Simulation summary

According to DFT (r2SCAN), the (001) surface of SnSb4As3 (Pm) has a surface energy per unit area of 0.15 J/m².
According to DFT (r2SCAN), the (11-22) surface of sodium lithium oxide (Na4Li2O) (P-3m1) (remark: perhaps lowered by a distortion) has a surface energy per unit area of 0.13 J/m².
At the r2SCAN+rVV10 level, a (10-13)-oriented ordered W0.5Mo0.5S2 surface (P-6m2) (remark: may be polar) shows a surface energy per unit area of 1.39 J/m².
At the DFT (r2SCAN) level, the (221) surface of tantalum niobium boride (Ta2NbB2) (Cmmm) shows a surface energy per unit area of 3.18 J/m².
At the DFT (r2SCAN) level, the (111) surface of Mg9Ag6Sb8 (F-43m) (remark: may be polar) shows a surface energy per unit area of 0.49 J/m².
According to DFT (r2SCAN), the (112) surface of tantalum beryllium boride (TaBeB) (I4_1md) has a surface energy per unit area of 3.49 J/m².
According to DFT (PBEsol), the (10-12) surface of La-Cu-Bi compound La5CuBi3 (P6_3/mcm) has a surface energy per unit area of 0.87 J/m².
At the DFT (r2SCAN) level, the (110) surface of ThIr3B (Pm-3m) shows a surface energy per unit area of 1.79 J/m².
According to DFT (r2SCAN), the (10-11) surface of Mo3Re2C4 (R3m) has a surface energy per unit area of 3.10 J/m².
According to DFT (r2SCAN), a (10-1)-oriented GeSeS surface (C2) has a surface energy per unit area of 0.21 J/m².
According to r2SCAN+rVV10, the (31-1) surface of Na2AgSb2 (C2/m) has a surface energy per unit area of 0.53 J/m².
At the DFT (r2SCAN) level, the (11-24) surface of thorium cobalt silicide (ThCoSi) (P6_3/mmc) shows a surface energy per unit area of 1.50 J/m².
At the DFT (r2SCAN) level, the (10-10) surface of Cu-Al compound Cu3Al (P6_3/mmc) shows a surface energy per unit area of 1.44 J/m².
At the DFT (r2SCAN) level, the (310) surface of Ti5C4O (I4/m) shows a surface energy per unit area of 1.69 J/m².
According to r2SCAN+rVV10, a (101)-oriented TlNbI3Br2Cl surface (P1) (remark: may be polar) has a surface energy per unit area of 0.22 J/m².
According to DFT (r2SCAN), the (111) surface of Hf-Ta-Mo-Ga compound HfTa8MoGa2 (Cccm) has a surface energy per unit area of 2.47 J/m².